DFT results

- anatase O2Ti, Ni atom occupying a Ti lattice site, charge +2, spin 1, about C2 symmetry, nucleus: Ti with 6 O at 1.87 to 2.37 Å, 2.37 Å from the atom with the most spin, mean of 2 alike: r2SCAN on HSE06 geometries (remark: not checked against measurements; a lower, rearranged state exists) quadrupole coupling constant eQV_zz/h for titanium-47 32.6 MHz